When a neutral S antisite on the Se site (S_Se) in rhombohedral CdHgSSe [R3m] (28-atom cell) is calculated with DFT-PBE, the average displacement of first-nearest-neighbor atoms away from the defect site is -0.087 Å and the maximum displacement of a host atom from its unrelaxed position is 0.100 Å.

When a neutral In antisite on the Ga site (In_Ga) in monoclinic InGaAlAs3 [Cm] (36-atom cell) is calculated with DFT-PBE, the average displacement of first-nearest-neighbor atoms away from the defect site is 0.125 Å and the maximum displacement of a host atom from its unrelaxed position is 0.133 Å.

We ran rev-vdW-DF2 on a neutral vacant Ti site (Va_Ti) (3-fold site) in hexagonal Ti2OSSe [P-6m2] (30-atom cell) and found that its average displacement of first-nearest-neighbor atoms away from the defect site is 0.417 Å and its maximum displacement of a host atom from its unrelaxed position is 0.418 Å.

When a neutral S antisite on the Zn site (S_Zn) (site 5 of 6) in trigonal Zn3S2Se [P3m1] (36-atom cell) is calculated with DFT-PBEsol, the average displacement of first-nearest-neighbor atoms away from the defect site is 0.095 Å and the maximum displacement of a host atom from its unrelaxed position is 0.262 Å.